Calculated properties

adsorbate-free Cu(110), surface Cu atom (bonded to 7 Cu, and to Cl of the adsorbate; 0.1 Å above the adsorbate-free surface's top heavy atom; one of 2 alike) beside the adsorbed product of the step MoO2Cl2 → MoO2Cl* + Cl*, coverage = 0.93/nm2; r2SCAN ΔSCF on r2SCAN+rVV10 geometries (remark: its lab check passed, but had no case like this; not fully relaxed in its magnetic state; the product may have lower forms); Cu 2p3/2 core-level binding energy relative to E_F (calibrated against one experimental peak) 932.40 eV; ΔBE(Cu 2p3/2) vs. the substrate peak -0.40 eV; Cu 2p3/2 initial-state shift vs. the substrate line -0.56 eV; final-state contribution to the Cu 2p3/2 core-level shift relative to the substrate peak 0.16 eV